Compound, Symmetry, Case, Method, Remark, Result
H-covered Al0.25Ga0.75N(000-1), -, "reaction Mg(C5H5)2(g) + H* → MgC5H5* + C5H6(g) (exchange with a surface group; the molecule's C atom bonds to the surface group's H atom, and the rest of the molecule stays on the surface) at a surface N atom, H on three top atoms in four, 1.04 nm² cell", transition-state theory on r²SCAN+rVV10, not checked against measurements; crowded by its periodic images; one random arrangement of the alloy, "log10 k_int (k_int in s⁻¹, from an intermediate) at 700 °C 5.4; log10 k_int (k_int in s⁻¹, from an intermediate) at 900 °C 6.6; log10 k_int (k_int in s⁻¹, from an intermediate) at 1100 °C 7.5"
TiO2 in the brookite structure with substitution of 6 Hf for Ti per 8 f.u., -, "one quasi-random cell, stress-free, space group Pc", r²SCAN+rVV10, not checked against measurements; the brookite cell's phonons weren't tested, "min(a, b, c) 5.410 Å; intermediate lattice parameter 5.660 Å; longest lattice parameter 9.681 Å; V_f.u. 37.05 Å³; max. displacement from ideal site 0.13 Å"
amorphous oxide with a metal composition of In:Ga:Zn = 5:1:6, -, "Zn atom (bonded to 4 O; to 5 O without the defect; 2.26 Å from the defect) at interstitial H (charge +1; as a hydroxyl; nearest metals Zn at 2.3 Å, Zn at 2.5 Å, In at 2.5 Å, In at 2.7 Å and In at 2.9 Å)", HSE06 on r²SCAN geometries, "such values missed their lab check; a learned potential made the glass; the sign means little, as η is near 1", C_Q(⁶⁷Zn) -14.1 MHz
diamond-cubic Ge, Fd-3m, Ni on Ge's site, r²SCAN with HSE06 band edges, "an unsure finite-size correction; unreliable, as a larger cell changes the relaxation energy greatly; this method missed its lab check on levels", mean phonon energy E_ph for capture of an electron by the 0 charge state 22 meV
gaseous ReOF3, -, name: trifluorooxorhenium, binary-encounter-Bethe (BEB) theory on Hartree-Fock orbitals with an ωB97M-V threshold, not checked against measurements; Hartree-Fock's electronic state may differ from DFT's, total ionisation cross section σ_ion for 100 eV electrons 7.56 Å²; total ionisation cross section σ_ion for 200 eV electrons 7.03 Å²; total ionisation cross section σ_ion for 500 eV electrons 4.68 Å²; total ionisation cross section σ_ion for 1000 eV electrons 2.99 Å²
low-k organosilicate glass (SiCOH) with a 2:3 CH3:Si ratio (Si27C18O45H54 supercell), -, "reaction Si-CH3 + NH3 → Si-NH2 + CH4 of one molecule with one Si-CH3 bond, averaged over 3 representative bonds", rev-vdW-DF2 on r²SCAN+rVV10 geometries, "barely checked against measurements; the glass is a bond-switching model; probably about 0.2 eV too low, to judge by coupled cluster on molecules", energy of the activated complex relative to the free gas and the bare glass 2.24 eV; reaction barrier measured from the molecule's most stable state beside the bond 2.46 eV
the aqueous cleavage of the Ga-P bond of Ga(OH)2(H2O)-PH2 (a cluster model of GaP) by HF, -, "1 further explicit water, etchant at 1 mol/L, a path on which the metal first binds the new group", ωB97M-V/SMD//B3LYP-D4, this method missed its lab check; includes the metal's uptake of water; the metal may hold too few waters, electronic energy of the product complex relative to the isolated reactants -58.8 kJ mol⁻¹
"indium zinc oxide (amorphous, 1 In per 2 Zn)", -, "O atom (neighbours Zn at 1.99 Å (which has 4 O), Zn at 1.99 Å (4 O), Zn at 1.99 Å (4 O), In at 2.28 Å (6 O); H at 2.17 Å; 2.17 Å from the defect) at interstitial H (charge 0; as H on metal; nearest metals Zn at 1.7 Å, In at 2.0 Å, Zn at 2.3 Å, In at 2.8 Å and In at 2.9 Å)", HSE06 on r²SCAN geometries, a learned potential made the glass; the structure isn't a minimum in HSE06; this form is never the stable one in HSE06, Fermi contact coupling A_iso of ¹⁷O -37.0 MHz; principal value of A(¹⁷O) with the smallest magnitude -5.0 MHz; ¹⁷O hyperfine principal value (intermediate in magnitude) -5.0 MHz; ¹⁷O HFC tensor principal value of greatest magnitude -100 MHz
InGaZnO4, P2/m, "silicon–vacancy complex (SiGa–VO), cation-ordered model, O sublattice site surrounded by 2 Ga + 2 Zn at 1.99 Å on average, spin moment 1 μB at charge +2 and 0 μB at charge +1, higher-energy local minimum at charge +2", r²SCAN + one-dimensional multiphonon theory with HSE06 coupling, "one charge is never the lowest (negative U); the pair isn't bound at some charges; near or past the s-wave limit, so it only shows fast capture; such values missed their lab check badly, and real capture can be far faster", "direct nonradiative multiphonon electron capture cross section at T = 300 K, initial charge state +2 6.9e-12 cm²"
an isolated pair of neutral Ti and Cd atoms, -, "lowest electronic state found, positive if the Cd end is positive", scalar-relativistic r²SCAN, -, dipole at 1.3 Å internuclear separation -5.46 D; dipole at 1.4 Å internuclear separation -5.42 D; dipole at 1.5 Å internuclear separation -2.10 D; dipole at 1.6 Å internuclear separation -1.90 D; dipole at 1.8 Å internuclear separation -1.43 D; dipole at 2 Å internuclear separation -0.97 D
"Ir(CH2CCH2)(CO)3(ads) → Ir(CO)3(ads) + CH2CCH2(ads) on IrSi(011) with Si termination, axes b < a < c", -, -, rev-vdW-DF2, -, "TS Ir···C distance (bond cleavage) 3.47 Å; magnitude of the TS imaginary frequency with the slab atoms held fixed 129 cm^-1; Q_ads^TS (Bader, net) -2.00 e; ΔE_ZPE‡ for the forward reaction -0.05 eV"
methylated a-SiO2 (SiOCH model) with 2.8 Si-CH3 and 1.4 OH per nm², -, "reaction [C4H9O3P]H* + Ru(EtCp)(dmpd) → [C4H9O3P]Ru(EtCp)* + Hdmpd (Ru(EtCp)(dmpd) = (2,4-dimethylpentadienyl)(ethylcyclopentadienyl)ruthenium) at a full inhibitor layer of butylphosphonic acid (bound by BuPO3H2 + OH* → PC4H10O3* + H2O; 0.7 per nm²), surface cell area 1.45 nm²", optB88-vdW//r²SCAN+rVV10, not checked against measurements; one patch of a glass that a learned potential made; the slab may have a lower form; the top may be a constrained point on the way into the layer, saddle-point energy relative to the isolated reactants 0.58 eV
Si(OEt)4 adsorbed on bare Ru(0001), -, 0.99 intact molecules per nm², rev-vdW-DF2, -, minimum O-Ru distance between adsorbate O and surface Ru 2.32 Å
NbBe3, R-3m, after r2SCAN structural relaxation, PBEsol + Boltzmann transport with a constant relaxation time, the same calculation in r2SCAN missed its lab check on Hall coefficients for a constant mean free path, "ordinary low-field Hall coefficient R_H for B ∥ a at 295 K (negative for electrons) -1.09 ×10⁻¹⁰ m³/C; ordinary weak-field Hall coefficient at 295 K with the field along the c axis (negative for electron-like carriers) -5.19 ×10⁻¹⁰ m³/C; 295 K ordinary Hall coeff. (low field, avg. over directions, − for electrons, + for holes) -2.46 ×10⁻¹⁰ m³/C"
Si(111):H (1 H per top Si), -, "etch step (*Si)GeHCl2 + HF(g) + H2O(g) → *SiH + GeHCl2F(g) + H2O(g) (HF breaking the last Ge-Si back bond, with H2O as the proton's relay), cell area 1.15 nm²", r²SCAN+rVV10, not checked against measurements, coadsorption energy E_coads of both reactant molecules (negative = bound) -0.88 eV; net energy change from isolated reactants to isolated products 0.04 eV; ΔE_rxn from isolated reactants to adsorbed products (before desorption) -0.46 eV; energy required to desorb both gaseous products 0.50 eV
VP2, C2/m, -, r²SCAN+rVV10//rev-vdW-DF2, not checked against measurements, harmonic Gibbs free energy of formation at 200 °C from solid V and black phosphorus -0.650 eV per atom; harmonic Gibbs free energy of formation at 300 °C from solid V and black phosphorus -0.642 eV per atom; harmonic Gibbs free energy of formation at 400 °C from solid V and black phosphorus -0.634 eV per atom